Calculated properties

## MgIrAsO6(10-12) surface in P-31c, no. 163, top layer 2 O, then O
r2SCAN results
Ir magnetic moment (topmost sites, within atomic spheres): 0.65 μB

## C6H2Cl4InN2S4 in Cmcm, (010) surface, ending in 2 N over 4 S and 2 Cl, from the bulk band edges
HSE06 results
E_vac − E_VBM: 5.66 eV

## AgMgVO4 in Pnma, no. 62, vanadium-on-Mg antisite
r2SCAN with HSE06 band edges results
remark: further charges may be stable
number of unpaired electrons (q = +3): 0.00
number of unpaired electrons (q = +2): 1
number of unpaired electrons (q = +1): 2
number of unpaired electrons (q = 0): 3
number of unpaired electrons (q = -1): 4

## ordered AgTe0.5S1.5 in Cc, no. 9, N atom occupying a S lattice site, site 4a at 0.23 0.23 0.1, in the growth that favours it most
r2SCAN with HSE06 band edges results
remark: further charges may be stable
energy of formation for net charge +2 with the electron chemical potential at the VBM: 3.03 eV
energy of formation for net charge +1 with the electron chemical potential at the VBM: 3.42 eV
energy of formation for net charge 0 with the electron chemical potential at the VBM: 4.00 eV
energy of formation for net charge -1 with the electron chemical potential at the VBM: 4.53 eV

## Fe1.25V3.75SiB2 in I4/mcm, no. 140, random-alloy phase
r2SCAN results
E_form: -0.60 eV per atom

## HgxRu1−xS (x = 0.733) in F-43m, no. 216, random-alloy phase
r2SCAN+rVV10 results
remark: The cell didn't keep the structure that is given, since its atoms moved up to 1.1 Å from their sites, so its values are those of a distorted form
mean Hg–S bond distance in the given structure: 2.63 Å
mean Ru–S bond distance in the given structure: 2.27 Å

## Sr6Mg7H26(0 1 0) surface in C2/m, no. 12, top layer a half layer of Mg2H16, then Sr6Mg5H10, from the bulk band edges
HSE06 results
conduction band minimum below the vacuum level: 1.95 eV

## Y4Zr3O12 in P-1, no. 2, vacancy on the Y sublattice, site 2i at 0.3 0.13 0.61
r2SCAN with HSE06 band edges results
remark: further charges may be stable
number of unpaired electrons (q = +3): 0.00
number of unpaired electrons (q = +2): 1
number of unpaired electrons (q = +1): 0.00
number of unpaired electrons (q = 0): 1
number of unpaired electrons (q = -2): 1
number of unpaired electrons (q = -3): 0.00